Calculated properties

When Pt(IO3)4 (space group No. 2) is calculated with r²SCAN+rVV10, the electron mass (at 12° from [11−1]) is 1.4 m_e, the electron mass (at 13° from [011]) is 2.0 m_e and the electron mass (at 14° from a) is 2.8 m_e. We ran r²SCAN on SrSnN2 (space group No. 122) and found that its electron mass (in the ab plane) is 0.30 m_e and its electron mass (along c) is 0.22 m_e. We ran r²SCAN on Li2CePmSe4 (space group P2/m) and found that its electron mass (at 4° from [10−1]) is 0.56 m_e, its electron mass (along b) is 0.59 m_e and its electron mass (at 7° from [101]) is 0.61 m_e. We ran r²SCAN+rVV10 on SrCaZnSbAs (space group No. 36) and found that its electron mass (along a) is 0.14 m_e, its electron mass (along c) is 0.47 m_e and its electron mass (along b) is 1.1 m_e.